Q: What does r2SCAN ΔSCF on r2SCAN+rVV10 geometries give for a Cl atom (bonded to Cl, and to Hf of the surface) of intact adsorbed Cl2 on bare monoclinic HfO2(001) (coverage 0.95 per nm²) (remark: not checked against measurements; the surface is metastable, as it has a lower form; partly dissociated, with a bond stretched by over 18%; at best metastable, as a reacted form is lower; a bond of the surface opens)?
A: The Cl 2p3/2 binding energy minus that of Cl bonded to Cl in gaseous Cl2 is -3.68 eV, the initial-state contribution to the Cl 2p3/2 core-level shift relative to Cl bonded to Cl in gas-phase Cl2 is -1.14 eV and the screening contribution to the Cl 2p3/2 binding energy shift vs. Cl bonded to Cl in gaseous Cl2 is -2.54 eV.

Q: What does r2SCAN meta-GGA give for diffusion of interstitial oxygen in orthorhombic ZrSi2 (zirconium disilicide) (Cmcm) (remark: not checked against measurements; an unconverged hop may be higher)?
A: The migration energy E_m within the (010) plane excluding ZPE is 0.75 eV and the ZPE-corrected diffusion barrier in the (010) plane is 0.72 eV.

Task: estimate the rev-vdW-DF2 result for Pd(111) with adsorbed AsH3 and no other surface species or termination layer (molecularly adsorbed at 0.95 per nm²) (remark: the same calculation in r2SCAN+rVV10 missed its lab check; at best metastable, as a reacted form is lower in r2SCAN+rVV10).
Answer: binding energy to the surface (negative if bound) -1.19 eV

Task: estimate the transition-state theory on RPBE//r2SCAN+rVV10 result for the etch step *SH + *SH → *S + H2S(g) (H2S forming from SH and a neighbouring SH; once the site has reacted with 2 HBr) on bare zinc-blende ZnS(110) (1.22 nm² cell) (remark: not checked against measurements; the initial surface may have a lower form).
Answer: log10 of the rate constant for crossing the barrier (in s⁻¹) at 25 °C -3.2, log10 of the rate constant for crossing the barrier (in s⁻¹) at 250 °C 3.9 and log10 of the rate constant for crossing the barrier (in s⁻¹) at 600 °C 7.6